| Compound | Symmetry | Method | Remark | top zone-centre optical mode [cm⁻¹] |
|---|---|---|---|---|
| TiC2O6 | C222 | SevenNet-0 (machine-learned potential) | without LO-TO splitting | 1175 |
| In2GaSb3 | P-3m1 | SevenNet-l3i5 (machine-learned potential) | without LO-TO splitting | 102 |